{"compound": "Ag3F14", "space_group": "I4/m", "method": "DFT (PBE)", "theoretical VBM–CBM gap [eV]": 0.00}